Calculated properties

## Ge(100)-(2×1) with the dangling bond of every dimer atom saturated by one H, surface Ge atom (bonded to 3 Ge, and to Si of the adsorbate; level with the adsorbate-free surface's top heavy atom) beside the adsorbed product of the step Ge-H* + Si2Cl6 → Ge-Si(SiCl3)Cl2* + HCl (SiCl3 = trichlorosilyl), surface concentration Γ = 0.78 nm⁻²
r²SCAN ΔSCF on r²SCAN+rVV10 geometries results
remark: its lab check passed, but had no case like this; a 3p hole stands in for the 3d one; the product may have lower forms
BE(Ge 3d5/2) relative to E_vac of the surface prior to adsorption (single-line experimental calibration): 33.73 eV
Ge 3d5/2 binding energy shift relative to the substrate peak: 0.08 eV
initial-state contribution to the Ge 3d5/2 core-level shift relative to the substrate peak: 0.02 eV
final-state relaxation term in BE(Ge 3d5/2) − BE(substrate Ge 3d5/2): 0.06 eV